Calculated properties

HSE06@PBE predicts that a freestanding sheet of InI (indium iodide) has an electron affinity (EA) of 2.56 eV.
PW91 predicts that a freestanding sheet of ordered InTe₀.₂₅S₀.₇₅ (+3% equibiaxial in-plane strain) (remark: doubtful) has an electron affinity (EA) of 4.05 eV.
PBE gives a freestanding sheet of BiSnSbSe₄ (remark: doubtful) an electron affinity (EA) of 5.05 eV.
PBE0@PBE predicts that a sheet of CaBr2 (on the lattice of PbBr2) has an electron affinity (EA) of 1.78 eV.
r2SCAN predicts that a freestanding sheet of ThTe₂I₂ has an electron affinity (EA) of 3.95 eV.
PBE gives a freestanding sheet of WTe₂ (tungsten telluride) (+0.75% equibiaxial in-plane strain) an electron affinity (EA) of 3.73 eV.
HSE06@PBE gives a freestanding sheet of ZrSnS₄ (zirconium tin sulfide) (+0.8% in-plane uniaxial strain perpendicular to the shortest lattice vector) an electron affinity (EA) of 6.02 eV.
HSE06@PBE gives a freestanding sheet of GeTe (+3% equibiaxial in-plane strain) an electron affinity (EA) of 3.31 eV.